DFT results

Within DFT-PBEsol, AuPb4 (Ccce) (started as Aea2) is found to have an average DOS within approximately ±0.2 eV of the Fermi level of 0.500 states/eV per atom and an energy relative to the Ccce phase of 0.000 meV atom⁻¹.
CoNi3Si4 (R3) was studied in DFT-r2SCAN, where its average DOS within approximately ±0.2 eV of the Fermi level equals 0.265 states/eV per atom.
Within DFT-r2SCAN, Ti₂Ag (I4/mmm) (biaxially strained by -1% in the (001) plane) is found to have an average DOS within approximately ±0.2 eV of the Fermi level of 0.641 states/eV per atom, a mean Fermi speed of 3.658 10⁵ m/s, an elastic strain energy of 1.036 meV atom⁻¹ and an average in-plane normal stress (+ tensile, − compressive) of -0.907 GPa.
δ-NbN was studied in DFT-PBE, where its average DOS within approximately ±0.2 eV of the Fermi level equals 0.501 states/eV per atom and its mean Fermi speed equals 8.146 10⁵ m/s.
A 2D form of HfVSe₂Te₂ was studied in DFT-PBE, where its average DOS within approximately ±0.2 eV of the Fermi level equals 0.464 states/eV per atom, its spin polarisation in the vicinity of the Fermi level equals 64.73 % and its highest spin moment of any atom equals 1.855 Bohr magnetons.
PtAg₃Sn₄ (P2/m) was studied in rVV10, where its average DOS within approximately ±0.2 eV of the Fermi level equals 0.369 states/eV per atom.
Within DFT-r2SCAN, Ba₂ZrTiSe₆ (Pmm2) (remark: doubtful) is found to have an average DOS within approximately ±0.2 eV of the Fermi level of 0.060 states/eV per atom.
Within DFT-PBE, IrAl₃Cu₂ (P4mm) (at 1.5 GPa) is found to have an average DOS within approximately ±0.2 eV of the Fermi level of 0.385 states/eV per atom.